[r2SCAN] solute Si at a Σ = 3 (110) twist boundary in BCC Mo, 1 solute atom per 0.84 nm² (remark: this method missed its lab check): segregation energy at the preferred site with respect to the substitutional position in bulk Mo (negative = exothermic) = -0.13 eV